Calculations on weberite-type Ag2NiCrF7 [Imma] with r2SCAN+U yield a C44 of 31.9 GPa, a C55 of 27.1 GPa and a C66 of 35.5 GPa.